{"compound": "a-HfO2 with an OH site density of 6.7 sites/nm²", "system": "reaction Hf(NMe2)4 → HfC8H24N4(H)* (in which the surface's O-H bond parts, with what it took from the surface in brackets; Hf(NMe2)4 = tetrakis(dimethylamido)hafnium) at a full inhibitor layer of butyl(dimethylamino)dimethylsilane (bound by SiMe2(nBu)(NMe2) + H* → SiC6H15* + C2H7N; 2.5 per nm²), lateral cell area: 1.19 nm²", "method": "ωB97M-V//r2SCAN+rVV10", "remark": "not checked against measurements; a product has no bond to the surface, and might desorb; one patch of a glass that a learned potential made", "ΔEr for forming the adsorbed products from the non-interacting reactants [eV]": -0.19}
{"compound": "dried non-crystalline SiO2 featuring exposed, strained Si sites and free OH groups at an areal density of 1.4 nm⁻²", "system": "reaction O-H* + Hf(MeCp)2Me(OMe) → O-Hf(MeCp)2(OMe)* + CH4 (Hf(MeCp)2Me(OMe) = methoxo(methyl)bis(methylcyclopentadienyl)hafnium), lateral cell area: 1.45 nm²", "method": "rev-vdW-DF2//r2SCAN+rVV10", "remark": "not checked against measurements; one patch of a glass that a learned potential made; the slab has a lower form", "ΔEr for forming the adsorbed products from the non-interacting reactants [eV]": -2.49, "reaction energy to the fully separated products, referenced to the separated reactants [eV]": -2.39, "net reaction energy with reactants and products at infinite separation and the surface annealed [eV]": -2.54, "ΔE_des (gaseous product) [eV]": 0.11}
{"compound": "clean (110) facet of W", "system": "reaction CHO2* + H2 → HCOOH + H* at a full inhibitor layer of HCOOH (bound by HCOOH → CHO2* + ½ H2; 7.4 per nm²), lateral cell area: 1.48 nm²", "method": "RPBE//r2SCAN+rVV10", "remark": "r2SCAN+rVV10 missed its lab check on layers' densities and losses", "ΔEr for forming the adsorbed products from the non-interacting reactants [eV]": 0.87, "reaction energy to the fully separated products, referenced to the separated reactants [eV]": 0.71, "ΔE_des (gaseous product) [eV]": -0.16}
{"compound": "bare Cu(111)", "system": "reaction [C6H6N]* + HfCp(OMe)3 → OMe* + [C6H6N]Hf(C5H5)(OMe)2 (HfCp(OMe)3 = (cyclopentadienyl)trimethoxohafnium) at a full inhibitor layer of aniline (bound by aniline → C6H6N* + ½ H2; 5.4 per nm²), 1.48 nm² cell", "method": "rev-vdW-DF2//r2SCAN+rVV10", "remark": "not checked against measurements; a surface atom is drawn up, over an unknown barrier", "reaction energy to the fully separated products, referenced to the separated reactants [eV]": 1.75}
{"compound": "clean (100) surface of TiN", "system": "reaction Ru(tmm)(CO)3 → Ru(tmm)(CO)2* + CO* (Ru(tmm)(CO)3 = tricarbonyl(trimethylenemethane)ruthenium) at a full inhibitor layer of phenylphosphonic acid (bound by PhPO3H2 → PC6H6O3* + ½ H2; 4.5 per nm²), less one molecule per cell,, lateral cell area: 1.78 nm²", "method": "rev-vdW-DF2//r2SCAN+rVV10", "remark": "not checked against measurements", "ΔEr for forming the adsorbed products from the non-interacting reactants [eV]": 0.28}
{"compound": "β-Si3N4(0001) with 6.0 Si-H and 6.0 NH per nm²", "system": "reaction Si-H* + HfCp(NMe2)3 → Si-Hf(C5H5)(NMe2)2* + HNMe2 (HfCp(NMe2)3 = (cyclopentadienyl)tris(dimethylamido)hafnium), 1.50 nm² cell", "method": "rev-vdW-DF2//r2SCAN+rVV10", "remark": "not checked against measurements; the gaseous product is hardly bound there", "ΔEr for forming the adsorbed products from the non-interacting reactants [eV]": 0.93}
{"compound": "H-terminated Si(110) (one H per top-layer Si atom)", "system": "reaction Si-H* + Ru(tmm)(CO)3 → Si-Ru(CO)3(tmm·H)* (Ru(tmm)(CO)3 = tricarbonyl(trimethylenemethane)ruthenium), lateral cell area: 1.25 nm²", "method": "ωB97M-V//r2SCAN+rVV10", "remark": "not checked against measurements", "ΔEr for forming the adsorbed products from the non-interacting reactants [eV]": 0.18}
{"compound": "a-Al2O3 with an OH site density of 7.2 sites/nm²", "system": "reaction SiHCl3 → SiHCl2* + Cl* (with one of the surface's OH pulled off it and onto the Si, so that the unit has no bond to the surface), lateral cell area: 1.11 nm²", "method": "optB88-vdW//r2SCAN+rVV10", "remark": "not checked against measurements; a product has no bond to the surface, and might desorb; one patch of a glass that a learned potential made; other bonds change too; the slab has a lower form", "ΔEr for forming the adsorbed products from the non-interacting reactants [eV]": -1.06}